Simulation summary

Compound & System & Method & Remark & Activation energy relative to the separately adsorbed reactants [eV] \\
\hline
reaction cymene* + O* → cyclo[C(C(CH3)2)CHCHC(CH3)CHCH]* + OH* on Ru(0001) & cymene: p-cymene & rev-vdW-DF2 & this method missed its lab check & 1.41 \\